Computed values

At the rev-vdW-DF2 level, Rh in place of one Ru atom in the top plane of the Ru(10-11) surface shows a height h of Rh above the top atoms of the bare surface of 0.04 Å, an off-site relaxation distance of rhodium of 0.05 Å, a d_min(Rh–Ru) of 2.59 Å, a net charge on rhodium (Bader partitioning) of -0.22 e and a maximal displacement magnitude among host atoms of 0.02 Å.